First-principles data

crystal	space group	functional	imaginary part of the interband dielectric function at 3 eV	imaginary part of the interband dielectric function at 5 eV
lanthanum rhodium platinum boride (LaRh3PtB)	#191	DFT (r2SCAN)	16	8.2